Calculated properties

We ran r²SCAN on Ce<sub>2</sub>NiIr intermetallic [#11] and found that its ρ × λ (worst axis) is 17.1 ×10⁻¹⁶ Ω m² and its current spin polarization is -33 %.
When Na1 O8 Pt1 S2 [#12] is calculated with r²SCAN, the m<sub>h</sub>* (∥ b) is 4.2 m_e and the hole mass along the a-axis is 11 m_e.